We ran DFT-r2SCAN on Pb₂CuBS₄ [#82] and found that its average volume per atom is 20.2 Å3/atom.
When U(HPO₃)₂ [#164] is calculated with DFT-PBEsol, the PBEsol band gap excluding f states (at the Hubbard-I valence) is 4.7 eV.